| Formula | Symmetry | Case | Theory | Remark | Result | observed |
|---|---|---|---|---|---|---|
| Fe2B | I4/mcm | substitutional C on the B site, dopant: C, 25% | WC | - | N(E) within ~0.4 eV of E_F 0.758 states/eV per atom; DOS spin polarization near E_F -22.53 %; net spin magnetisation per cell 15.08 μ_B; maximum spin magnetic moment on a single atom 1.971 μ_B | - |
| WSiC2 | R3m | substitutional Al on the Si site, sublattice concentration 1/7 | DFT-PBEsol | - | N(E) within ~0.4 eV of E_F 0.375 states/eV per atom | - |
| NbMoN2 | P-6m2 | W substituting for Nb, 1 in 8 | DFT-PBE | - | N(E) within ~0.4 eV of E_F 0.432 states/eV per atom | - |
| WNbS2Se2 | P-6m2 | - | DFT (LDA) | doubtful | N(E) within ~0.4 eV of E_F 0.397 states/eV per atom | - |
| Ta3Nb3C2B4 | P-3m1 | Cl substituting for C, 1 in 6 | DFT-r2SCAN | - | N(E) within ~0.4 eV of E_F 0.264 states/eV per atom | - |
| NbWTe2Se2 | - | two-dimensional crystal | DFT-PBEsol | doubtful | N(E) within ~0.4 eV of E_F 0.537 states/eV per atom | - |
| Hf4TiC2N3 | Cm | Zr substituting for Hf (site 2 of 4), 1 in 12 | DFT-PBEsol | - | N(E) within ~0.4 eV of E_F 0.253 states/eV per atom | - |
| SnGe | F-43m | Ga substituting for Sn, 1 in 16 | DFT-PBE | doubtful | N(E) within ~0.4 eV of E_F 0.124 states/eV per atom | - |
| PtNi3Al4 | P4/mmm | - | WC | - | N(E) within ~0.4 eV of E_F 0.411 states/eV per atom | - |
| Mg3Al4 | C2/m | - | DFT-r2SCAN | - | N(E) within ~0.4 eV of E_F 0.372 states/eV per atom | - |
| NbWTi2O8 | Pm | substitutional F on the O site (site 7 of 8), dopant: F, 6.25% | DFT-PBE | - | N(E) within ~0.4 eV of E_F 0.372 states/eV per atom | - |
| In3Te4 | Fd-3m | neutral C interstitial, 28-atom cell | DFT-PBEsol | doubtful: the cells may differ in a second way, such as a distortion that only some of them made, so their differences needn't come from the stated change | N(E) within ~0.4 eV of E_F 0.259 states/eV per atom | - |
| NbMoAl10 | R-3 | - | SCAN | - | N(E) within ~0.4 eV of E_F 0.216 states/eV per atom | - |
| BiTaN2S | P-6m2 | Cd substituting for Bi, 1 in 6 | DFT-r2SCAN | - | N(E) within ~0.4 eV of E_F 0.179 states/eV per atom | - |
| Cr3P | I-4 | substitutional Co on the Cr site (next to 12 Cr and 2 P), dopant: Co, 8.33% | DFT-PBE | - | N(E) within ~0.4 eV of E_F 1.020 states/eV per atom | - |
| rock-salt ZrC | - | - | DFT-PBE | - | N(E) within ~0.4 eV of E_F 0.159 states/eV per atom | - |
| CoIr3 | Pm-3m | - | DFT (LDA) | - | N(E) within ~0.4 eV of E_F 1.362 states/eV per atom | - |
| B2 TiRu | Pm-3m | - | DFT-PBE | - | N(E) within ~0.4 eV of E_F 0.291 states/eV per atom | - |
| Zn | Cmcm | - | DFT-PBEsol | - | N(E) within ~0.4 eV of E_F 0.202 states/eV per atom; unscreened plasma energy averaged over polarisation directions 9.259 eV; orientation-averaged ρλ product 9.098 10⁻¹⁶ Ω m² | Zn (P63/mmc): plasma energy 10 eV |
| NaAlSi | P4/nmm | substitutional Ga on the Si site, sublattice concentration 1/8 | DFT (LDA) | - | N(E) within ~0.4 eV of E_F 0.180 states/eV per atom | - |
| TiN | I4/mmm | neutral missing Ti atom, (001)-oriented, in-plane biaxial strain of +0.75%, supercell size 54 atoms | DFT-PBEsol | - | N(E) within ~0.4 eV of E_F 0.368 states/eV per atom | - |
| MoVS2Se2 | P3m1 | neutral missing Se atom (next to 3 Mo), supercell of 24 atoms | PBE+D3(BJ) | - | N(E) within ~0.4 eV of E_F 0.368 states/eV per atom; DOS spin polarization near E_F -18.89 %; net spin magnetisation per cell 3.236 μ_B; maximum spin magnetic moment on a single atom 0.737 μ_B | - |
| TaWMo2Se8 | Pmm2 | substitutional I on the Se site (next to 1 Mo and 2 W), sublattice concentration 1/16 | GFN1-xTB (tight binding) | - | N(E) within ~0.4 eV of E_F 0.182 states/eV per atom | - |
| Pt3PdGeSi3 | Pm | substitutional Ga on the Si site (next to 2 Ge, 1 Pd and 5 Pt), dopant: Ga, 16.7% | DFT-PBEsol | - | N(E) within ~0.4 eV of E_F 0.232 states/eV per atom | - |